With HSE06 hybrid DFT, we obtain for tetragonal Al5Ir2Co2Rh [P4/mmm] a net magnetization of 0.17 μB per atom.

With DFT-LDA, we obtain for tetragonal GaZnCo2Pt2Hf2 [P-4m2] a net magnetization of 0.16 μB per atom.

Calculations on Mn2CrGeS6 [R3] (+3% uniaxial strain along [0001]) with r2SCAN meta-GGA yield a net magnetization of 1.01 μB per atom.

Calculations on FeCo5Zn2 [I4/mmm] with MS-PBEl yield a net magnetization of 1.31 μB per atom.

Calculations on rhombohedral FeLaO3 [R-3c] (parallel spins) with HSE06 hybrid DFT yield a net magnetization of 1.00 μB per atom. As measured, FeLaO3 (orthorhombic perovskite, Pnma) has a saturation moment per atom of 0.0088 μB (single crystal, in a saturating field, weak ferromagnetic moment of canted antiferromagnet, bulk).

With SCAN+rVV10, we obtain for trigonal GaNiTlF6 [P312] a net magnetization of 0.22 μB per atom.

With r2SCAN meta-GGA, we obtain for tetragonal InPt2Pu2 [P4/mbm] (remark: not the ground state) a net magnetization of 2.05 μB per atom.

With r2SCAN meta-GGA, we obtain for monoclinic Al2PtCo [P21] (-0.75% strain applied along the [100] axis) a net magnetization of 0.26 μB per atom.